Calculated properties

| Crystal | Symmetry | Theory | Shear modulus [GPa] | Young's modulus [GPa] |
|---|---|---|---|---|
| Ba<sub>2</sub>O(O<sub>2</sub>) | P4/nmm | r²SCAN | 36 | 92 |
| GaTaW<sub>8</sub>Se<sub>3</sub>S<sub>15</sub> | P-3m1 | r2SCAN+rVV10 | 30 | 73 |